{"formula": "Li3MgBiSe", "sg": "#160", "case": "donors: 10, acceptors: 10, bias: 0.3", "xc": "HSE06 with spin-orbit coupling, on the junction's k-mesh", "calculated band gap of the junction material with spin-orbit coupling [eV]": 0.82}
{"formula": "NbV3O10", "sg": "#139", "xc": "hybrid DFT (HSE06)", "calculated band-gap energy [eV]": 1.67}
{"formula": "Li2CdAl", "sg": "#216", "xc": "DFT (r2SCAN)", "G-modulus [GPa]": 32, "elastic modulus (E) [GPa]": 77}
{"formula": "Rb2GaAlSn4", "sg": "#4", "case": "temperature: 900, bands: hse06, carriers: holes, doping: 19", "xc": "strained cells' stresses (r2SCAN)", "longitudinal modulus used as AMSET input [GPa]": 73}
{"formula": "YZrN2", "sg": "#227", "xc": "DFT (r2SCAN)", "crystallographic density Dx [g/cm3]": 6.57, "energy relative to the most stable decomposition products [meV/atom]": -7, "E_coh per atom [eV per atom]": 6.82, "D(EF) [per eV per atom]": 0.23}
{"formula": "MgTi3N4", "sg": "#221", "xc": "r2SCAN, for the best-conducting or the mean polarisation", "lowest plasmon resonance energy (max-conductivity or avg. polarization) [eV]": 1.85}
{"formula": "YFe3RhAs12", "sg": "#148", "xc": "DFT (r2SCAN)", "bulk modulus [GPa]": 130}
{"formula": "SrGe3Si4", "sg": "#166", "xc": "DFT-PBEsol", "total magnetic moment per atom [μB per atom]": 0.00}